Computed values

Calculations on a sheet of WSe2 with HSE06@PBE yield a theoretical energy band gap of 2.19 eV. Calculations on an isolated sheet of AlInO3 (parallel bilayer, O-on-O stacking) with PBE+D3(BJ) yield a bilayer binding energy of 0.249 J m⁻². With HSE06@PBE, we obtain for an isolated sheet of InSe (indium(II) selenide) a theoretical minimum direct band gap of 2.374 eV. Calculations on an isolated sheet of CoO2 (cobalt(IV) oxide) (parallel bilayer, O-on-O stacking) with PBE+D3(BJ) yield an electron work function of 7.68 eV.